{"formula": "ordered Cd2MnS1.5Se1.5", "sg": "P3m1", "case": "lattice parameters set to Cd4Zn2S3Se3 values", "xc": "PBEsol+U", "calculated energy gap [eV]": 0.5}